PBEsol+DMFT gives trigonal MnSeF (P3m1, #156) (shear strain of +2.25% between the [11-20] and [1-100] directions) a largest lasting moment of a d shell in the paramagnet of 4.512 μB and a largest instantaneous moment of a d shell of 4.576 μB.

PBEsol+DMFT predicts that cubic VMo (Fd-3m, #227) has a largest lasting moment of a d shell in the paramagnet of 0.191 μB, a largest instantaneous moment of a d shell of 1.875 μB and a mass enhancement of the quasiparticles of 1.209.

PBEsol+DMFT predicts that monoclinic AgMnO2 (C2/m, #12) (-2% biaxial strain parallel to (100)) (remark: not the ground state) has a largest lasting moment of a d shell in the paramagnet of 3.884 μB and a largest instantaneous moment of a d shell of 3.965 μB.

PBEsol+DMFT gives Ti2Ta5Nb (I4/mmm) a largest lasting moment of a d shell in the paramagnet of 0.250 μB, a largest instantaneous moment of a d shell of 1.722 μB and a mass enhancement of the quasiparticles of 1.089.

PBEsol+DMFT predicts that tetragonal ZrTi2AgN (P4/mmm, #123) (under uniaxial strain of +1% in the [110] direction) has a largest lasting moment of a d shell in the paramagnet of 0.287 μB, a largest instantaneous moment of a d shell of 1.614 μB and a mass enhancement of the quasiparticles of 1.316.

PBEsol+DMFT gives TaW2Ru2 (I4/mmm) a largest lasting moment of a d shell in the paramagnet of 0.196 μB, a largest instantaneous moment of a d shell of 1.563 μB and a mass enhancement of the quasiparticles of 1.153.

PBEsol+DMFT gives tetragonal Li2Ag2TiS4 (I-42m, #121) a largest lasting moment of a d shell in the paramagnet of 0.036 μB and a largest instantaneous moment of a d shell of 1.492 μB.

PBEsol+DMFT gives Ca4Mn4Sn3Ge (I4mm) (on the lattice of Sr4Mn4Sn3Ge) a largest lasting moment of a d shell in the paramagnet of 3.546 μB and a largest instantaneous moment of a d shell of 3.677 μB.

PBEsol+DMFT predicts that Mo2InSn3 (Fmm2) has a largest lasting moment of a d shell in the paramagnet of 0.199 μB, a largest instantaneous moment of a d shell of 1.767 μB and a mass enhancement of the quasiparticles of 1.144.

PBEsol+DMFT predicts that Pd3Cu2 (R-3m) (at 8 GPa) has a largest lasting moment of a d shell in the paramagnet of 0.079 μB, a largest instantaneous moment of a d shell of 0.651 μB and a mass enhancement of the quasiparticles of 1.094.

PBEsol+DMFT predicts that orthorhombic VW2C2N (Amm2, #38) (lattice fixed to that of NbW2C2N) has a largest lasting moment of a d shell in the paramagnet of 0.044 μB, a largest instantaneous moment of a d shell of 1.736 μB and a mass enhancement of the quasiparticles of 1.130.

PBEsol+DMFT gives orthorhombic CaTi2O4 (Cmcm, #63) a largest lasting moment of a d shell in the paramagnet of 0.227 μB, a largest instantaneous moment of a d shell of 1.336 μB and a mass enhancement of the quasiparticles of 1.447.

PBEsol+DMFT predicts that tetragonal La5PdSn2 (I4/mmm, #139) has a largest lasting moment of a d shell in the paramagnet of 0.030 μB, a largest instantaneous moment of a d shell of 0.691 μB and a mass enhancement of the quasiparticles of 1.003.

PBEsol+DMFT predicts that Nb2GaC MAX phase (P63/mmc) (-0.75% biaxial strain in the (0001) plane) has a largest lasting moment of a d shell in the paramagnet of 0.054 μB, a largest instantaneous moment of a d shell of 1.693 μB and a mass enhancement of the quasiparticles of 1.084.

PBEsol+DMFT gives orthorhombic MnO2 (Pnnm, #58) a largest lasting moment of a d shell in the paramagnet of 2.883 μB and a largest instantaneous moment of a d shell of 3.091 μB.

PBEsol+DMFT gives cubic MnAl4 (Im-3m, #229) (lattice fixed to that of MnGa4) a largest lasting moment of a d shell in the paramagnet of 0.537 μB, a largest instantaneous moment of a d shell of 1.929 μB and a mass enhancement of the quasiparticles of 1.416.

PBEsol+DMFT predicts that NaMoCl6 (R-3) has a largest lasting moment of a d shell in the paramagnet of 0.918 μB, a largest instantaneous moment of a d shell of 1.819 μB and a mass enhancement of the quasiparticles of 1.769.

PBEsol+DMFT gives RhPdO2 (R-3m) a largest lasting moment of a d shell in the paramagnet of 0.131 μB, a largest instantaneous moment of a d shell of 1.033 μB and a mass enhancement of the quasiparticles of 1.309.

PBEsol+DMFT gives ilmenite-type MnNiO3 (-3% biaxial strain parallel to (0001)) a largest lasting moment of a d shell in the paramagnet of 2.909 μB and a largest instantaneous moment of a d shell of 3.101 μB.

PBEsol+DMFT gives monoclinic K3MgCoBiO6 (C2, #5) a largest lasting moment of a d shell in the paramagnet of 2.887 μB and a largest instantaneous moment of a d shell of 2.910 μB.

PBEsol+DMFT predicts that orthorhombic TaNb2Co6Ga3 (Immm, #71) has a largest lasting moment of a d shell in the paramagnet of 0.557 μB, a largest instantaneous moment of a d shell of 1.697 μB and a mass enhancement of the quasiparticles of 1.997.

PBEsol+DMFT predicts that monoclinic Zr2Fe2Al (C2/m, #12) has a largest lasting moment of a d shell in the paramagnet of 0.359 μB, a largest instantaneous moment of a d shell of 1.810 μB and a mass enhancement of the quasiparticles of 1.308.

PBEsol+DMFT gives tetragonal Mg4RhAg (P4/mmm, #123) (under 4.5 GPa pressure) a largest lasting moment of a d shell in the paramagnet of 0.016 μB, a largest instantaneous moment of a d shell of 0.920 μB and a mass enhancement of the quasiparticles of 1.019.

PBEsol+DMFT predicts that orthorhombic Rb2VCl3F (Immm, #71) (under uniaxial strain of +2.4% in the [001] direction) (remark: not the ground state) has a largest lasting moment of a d shell in the paramagnet of 2.970 μB and a largest instantaneous moment of a d shell of 3.021 μB.